Simulation summary

tetragonal TlCa2Sr (No. 82) / PBE / volume: 38.7 Å³ per atom